Simulation summary

## Cd4YSbS3O [Pmmm, No. 47]
DFT-PBE results
density: 5.396 g/cm³
average nearest-neighbor distance: 2.530 Å
unit-cell edge length a: 4.946 Å
b: 5.573 Å
cell parameter along the c axis: 8.624 Å
average distance between O and its 4 nearest neighbours: 2.396 Å

## Y2ScAl2InN6 [C2/m]
DFT-r2SCAN results
density: 5.568 g/cm³
average nearest-neighbor distance: 2.175 Å
unit-cell edge length a: 16.75 Å
b: 3.182 Å
cell parameter along the c axis: 5.625 Å
β (conventional cell): 108.9 degrees

## GeO2 (germania) [P63/mmc, No. 194]
DFT-PBE results
density: 2.651 g/cm³
average nearest-neighbor distance: 1.746 Å
unit-cell edge length a: 5.702 Å
cell parameter along the c axis: 9.309 Å
average distance between Ge and its 4 nearest neighbours: 1.746 Å
expt.: GeO2 (phase not stated): density 4.25 g/cm³

## PbSnS2 [P4/mmm, No. 123]
DFT-PBEsol results
density: 6.580 g/cm³
average nearest-neighbor distance: 2.908 Å
average distance between Pb and its 6 nearest neighbours: 2.909 Å
average distance between Sn and its 6 nearest neighbours: 2.909 Å
expt.: PbSnS2 (teallite, Pnma): density 6.36 g/cm³ (measured specific gravity)

## Cs2GeF6 (cesium hexafluorogermanate) [P-3m1, No. 164]
DFT-PBEsol results
density: 4.671 g/cm³
average nearest-neighbor distance: 2.107 Å
unit-cell edge length a: 6.094 Å
cell parameter along the c axis: 5.001 Å
average distance between Cs and its 12 nearest neighbours: 3.152 Å
expt.: Cs2GeF6 (Fm-3m): density 4.1 g/cm³ (298 K)

## Ni4Co2P3 [Amm2, No. 38]
DFT-PBE results
density: 7.533 g/cm³
average nearest-neighbor distance: 2.231 Å
unit-cell edge length a: 3.292 Å
b: 10.25 Å
cell parameter along the c axis: 5.820 Å
average distance between Ni and its 4 nearest neighbours: 2.284 Å

## In2AlF9 [P-3m1, No. 164]
DFT-PBEsol results
density: 3.796 g/cm³
average nearest-neighbor distance: 1.917 Å
unit-cell edge length a: 5.588 Å
cell parameter along the c axis: 6.918 Å
average distance between Al and its 6 nearest neighbours: 1.815 Å
average distance between In and its 6 nearest neighbours: 2.069 Å

## AlInO3 [R3c, No. 161]
DFT-PBEsol results
density: 6.171 g/cm³
average nearest-neighbor distance: 1.935 Å
unit-cell edge length a: 5.151 Å
cell parameter along the c axis: 13.34 Å
average distance between Al and its 6 nearest neighbours: 1.939 Å